GaN(0001) with every outermost Ga singly capped (NH₂:NH₃ = 3:1), after adsorptive uptake of 1.9 HCl nm⁻², lateral cell area of 1.05 nm² | r2SCAN+rVV10 (remark: a rebuilt layer, which a real surface needn't reach; the polar slab has an unscreened field) | highest occupied energy level in the top half of the slab with respect to vacuum: -5.87 eV | local LUMO energy in the slab's upper half (vacuum level as zero): -2.45 eV